DFT results

## cubic Fr2CaSnCl6 [Fm-3m]
r²SCAN+rVV10 results
distance to the next valence band: 1.59 eV

## Ba4OSe3 [Pmm2]
r²SCAN+rVV10 results
distance to the next valence band: 0.02 eV

## trigonal Cs2AgLaI6 [P-3m1]
r²SCAN+rVV10 results
distance to the next valence band: 0.00 eV

## tetragonal LiThAsO [P4/nmm]
DFT (r2SCAN) results
distance to the next valence band: 0.00 eV